Ni16Dy6Si7 (Fm-3m, No. 225) (compare: mixture) was studied in PBEsol against the same mixture, where its E(compound) − E(competing-phase mixture) in PBEsol equals 12 meV/atom. Within VASP (RPBE), Rh(111) with a lattice strain of +2% (135 °C, 100 Pa) is found to have a minimum exchange energy with the second layer of 0.00 eV, an O + H reaction barrier of 1.27 eV, an OH + H activation energy (Ea) of 0.96 eV and a cleaning time (log10 of the value in seconds) of 2.06.